{"compound": "MgZnIn", "space_group": "P-62m", "system": "on the lattice of MgZnAl", "method": "r2SCAN-L", "N(E) within ~0.2 eV of E_F [states/eV per atom]": 0.346}
{"compound": "Cu4InLu", "space_group": "F-43m, No. 216", "method": "PET-MAD-S 1.6 (machine-learned potential)", "remark": "without LO-TO splitting", "maximum zone-center phonon frequency (no LO-TO splitting) [cm-1]": 284}
{"compound": "Ag2SrTe2", "space_group": "P-3m1, No. 164", "method": "PET-OMAD-S (machine-learned potential)", "ΔH_f [eV per atom]": -0.70}
{"compound": "Al4InP5", "space_group": "I-4, No. 82", "method": "LDA", "cell volume per atom [Å^3/atom]": 20.8}
{"compound": "AuRu2Y3", "space_group": "P4/mmm, No. 123", "system": "+1.5% [100] uniaxial strain", "method": "PBEsol+DMFT", "maximum long-time d-shell magnetic moment in the paramagnetic phase [μ_B]": 0.080, "maximum short-time (τ = 0) d-shell moment [μ_B]": 1.452, "quasiparticle mass renormalisation": 1.080}
{"compound": "WVS3Te", "space_group": "P3m1", "method": "r2SCAN+D3(BJ)", "min. optical phonon freq. at Γ (imag. as negative) [cm-1]": 32.51}
{"compound": "I6PdSe2", "space_group": "P-1, No. 2", "system": "at 4 gigapascals", "method": "r2SCAN+D3(BJ)", "cell volume per atom [Å^3/atom]": 30.7}
{"compound": "AuFRaTe", "space_group": "P4/nmm, No. 129", "method": "PET-MAD-S 1.6 (machine-learned potential)", "remark": "doubtful: it relaxed to a cell whose proportions differ from the given one's by over 8%; without LO-TO splitting", "maximum zone-center phonon frequency (no LO-TO splitting) [cm-1]": 205}